According to DFT-r2SCAN, the •Ge≡O3 defect near the GeO2/Ge(001) interface (z = 3.6 Å into amorphous GeO2, with z = 0 at interface 2) (remark: one site in one model; one charge is only metastable; the same calculation in HSE06 missed its lab check) has a thermodynamic charge-state transition energy (0/-1) from the top of the germanium valence band of 0.34 eV.